Calculated properties

1. Au5Ag2In6Sb2 (P1), Pb substitutional on In (site 4 of 6), substituted fraction x = 1/12: DFT (r2SCAN) mean density of states in a window of roughly ±0.4 eV centred on EF 0.311 states/eV per atom
2. Sc3TiNiPd3 (C2/c): DFT (PBEsol) mean Pd–neighbor distance (14 nearest neighbors) 2.962 Å, mean Ni–neighbor distance (14 nearest neighbors) 2.967 Å
3. BaO (P63/mmc): DFT (PBEsol) calculated electronic band gap 2.16 eV [experiment: BaO (rocksalt, Fm-3m): band gap 4.0 eV]
4. Si2AsNO (P21): DFT (r2SCAN) optical absorption threshold at 10 per micron 3.380 eV, reflectance at 589 nm 19.40 %, n at 589 nm 2.574, 589 nm extinction coefficient 0.000, n at 193 nm 2.145, 193 nm extinction coefficient 1.607
5. K2Pd2CoS4 (Fmmm), (110) surface, 10.5 Å film: DFT (r2SCAN) E_vac − E_VBM 4.29 eV
6. SrAuP (P-6m2), (11-20) slab, 6.4-Å-thick slab: hybrid DFT (HSE06) (remark: doubtful) calculated smallest valence-to-conduction band gap at the same k-point 0.230 eV
7. Ti3VAl2C2 (P-3m1), Ta substitutional on Ti (site 3 of 3), x_Ta = 5.56%: hybrid DFT (HSE06) mean density of states in a window of roughly ±0.4 eV centred on EF 0.298 states/eV per atom
8. RbAuS2O8 (P-1), neutral Au interstitial, 36-atom supercell, referenced to the pure elements: DFT (PBEsol) defect formation enthalpy ΔHf 1.98 eV
9. In2Ga2S3Se3 (C2), (100) slab, 14.3-Å-thick slab: PET-OMAD-S (machine-learned potential) surface energy 0.30 J m-2
10. Nb2CuC MAX phase: PET-OMat-S (machine-learned potential) min. optical phonon freq. at Γ (imag. as negative) 48.68 cm⁻¹
11. GaAl6P3As4 (C2/m), Mg substitutional on Al (next to 5 As and 1 P), substituted fraction x = 1/18: hybrid DFT (HSE06) (remark: doubtful: it includes the strain energy of another functional's geometry) substitution energy E_sub -0.24 eV
12. GaAl3Sb4 (Cc), neutral Al vacancy (site 3 of 3), 32-atom supercell, referenced to the pure elements: DFT (PBEsol) defect formation enthalpy ΔHf 2.38 eV